First-principles data

orthorhombic Ti3ZnO (space group Cmcm), neutral point defect V_Ti (site 2 of 2), pure-element reservoirs, 30-atom supercell
functional: r2SCAN+D3(BJ)
formation energy: 2.58 eV

NiAs-type AuSn, point defect Ga_Au, 12.5% Ga-doped
functional: DFT-r2SCAN
density of states within about 0.4 eV of the Fermi level: 0.371 states/eV per atom

(110)-oriented tetragonal ScHfCo2 surface (space group P4/mmm), 8.8 Å thick film
functional: PET-OMat-S (machine-learned potential)
surface energy: 1.60 J/m²

Ta5WAl2C4 (space group P-3m1), neutral W-on-Ta antisite (site 3 of 3), 48-atom cell, from the pure elements
functional: r2SCAN+SOC
formation energy: 2.07 eV

Ca2TiPb3O10 (space group P-1)
functional: DFT-PBEsol
density: 6.918 g/cm³
mean distance to the nearest neighbour: 2.055 Å
lattice constant a: 5.374 Å
lattice constant b: 6.307 Å
lattice constant c: 7.543 Å
mean distance from Ti to its 4 nearest neighbours: 1.963 Å

TaMo4Si3 (space group C2/c), neutral Mo vacancy, 32-atom cell
functional: DFT-r2SCAN
density of states within about 0.4 eV of the Fermi level: 0.594 states/eV per atom

(001)-oriented orthorhombic TlI3 surface (space group Pnma), 9.6 Å thick film
functional: DFT-PBEsol
electron affinity: 4.41 eV

monoclinic Cu4Zr2Te5S (space group Cm)
functional: DFT-r2SCAN
energy of mixing from Cu2ZrTe3 and Cu2ZrS3 in the C2/m structure: -2.035 meV/atom